HSE06 run on near-interfacial V_O defect with one Se atom added, a-SiO₂ on a-InGaZnO₄, d_int = 1.3 Å (in a-InGaZnO₄, from interface #1) (remark: one site in one model; includes a wider rearrangement of the stack; not checked against measurements) finished: binding energy (positive if bound) relative to a free Se atom (charge +1 before and after) = 2.45 eV, binding energy (positive if bound) relative to a free Se atom (charge 0 before and after) = 3.00 eV